First-principles data

When electron transport in Sr2PtO3 in Immm is calculated with HSE06 with spin–orbit coupling, the thermoelectric power at room temperature and a carrier density of 1e+18 cm⁻³ is -622 uV/K, the thermoelectric power at room temperature and a carrier density of 1e+19 cm⁻³ is -423 uV/K, the thermoelectric power at room temperature and a carrier density of 1e+20 cm⁻³ is -225 uV/K and the thermoelectric power at room temperature and a carrier density of 1e+21 cm⁻³ is -49 uV/K.